At the r²SCAN+D3(BJ) level, W2S3Se (P3m1) shows a calculated energy gap of 1.0 eV.

At the HSE level, Li2MgSnTe4 (I-4, No. 82) shows a calculated energy gap of 2.0 eV.

At the WC level, TeSe3O (P1, No. 1) shows a calculated energy gap of 1.0 eV.

According to r²SCAN, MgLaCo2Sb2 (P-3m1, No. 164) has a calculated energy gap of 0.0 eV.

At the HSEsol level, AsS2 (P42nm, No. 102) shows a calculated energy gap of 0.0 eV.

According to optB88-vdW, Pb2SnSSe2 (Imm2, No. 44) (remark: doubtful: the gap is so narrow that the bands may be crossed or inverted) has a calculated energy gap of 0.0 eV.

According to HSE06+D3, C2Cl4N3P (Cmcm, No. 63) (biaxial ε∥ = +0.5%, (001) plane) has a calculated energy gap of 5.0 eV.

At the r²SCAN level, Sn2Ge2SeTe3 (Cm, No. 8) (applied [010]–[001] shear of +3%) shows a calculated energy gap of 0.5 eV.